Simulation summary

4H-SiC, Ni incorporated on the Si sublattice, 4H polytype, charge 0, spin 1, on the hexagonal site of Si, about Cs symmetry, nucleus: C with 4 Si at 1.88 to 1.89 Å, 4.74 Å from the atom with the most spin, mean of 2 alike by DD-PBE0 on HSE06 geometries => isotropic ¹³C hyperfine coupling constant 4.98 MHz, ¹³C anisotropic hyperfine parameter b (A∥ = a + 2b) 1.21 MHz, integrated spin magnetization in the atom's Voronoi volume 0.020 electrons
C (Fd-3m), vacancy of C, charge -2, spin 1, about C3v symmetry, nucleus: C with 4 C at 1.49 to 1.55 Å, 1.49 Å from the atom with the most spin, mean of 3 alike by DD-PBE0 on HSE06 geometries => isotropic ¹³C hyperfine coupling constant -9.32 MHz, ¹³C anisotropic hyperfine parameter b (A∥ = a + 2b) 0.68 MHz, integrated spin magnetization in the atom's Voronoi volume -0.005 electrons
zincblende Si0.5Ge0.5 (#216), defect pair of a H interstitial and C incorporated on the Si sublattice, an ordered alloy, charge 0, spin 1/2, about C3v symmetry, nucleus: C with 1 H at 1.11 Å and 3 Ge at 2.05 Å, part of the defect, 3.27 Å from the atom with the most spin by HSE06 => isotropic ¹³C hyperfine coupling constant 99.8 MHz, ¹³C anisotropic hyperfine parameter b (A∥ = a + 2b) 6.29 MHz, integrated spin magnetization in the atom's Voronoi volume 0.061 electrons, atomic s spin population ρs (PAW sphere) 0.014 electrons, integrated p spin density inside the atomic PAW sphere 0.036 electrons
monoclinic ZrO2 (#14), C incorporated on the O sublattice, charge +3, spin 1/2, on the O site with 3 Zr at a mean 2.09 Å, about C1 symmetry, nucleus: C with 2 O at 1.38 to 1.39 Å and 3 Zr at 2.33 to 2.64 Å, part of the defect and with the most spin by DD-PBE0 on HSE06 geometries => isotropic ¹³C hyperfine coupling constant 84.9 MHz, ¹³C anisotropic hyperfine parameter b (A∥ = a + 2b) 55.3 MHz, integrated spin magnetization in the atom's Voronoi volume 0.509 electrons